Calculated properties

* LaAgO₂ [P6₃/mmc], on the lattice of GdAgO2: r²SCAN+SOC computed lowest direct band-gap energy E_dir 3.320 eV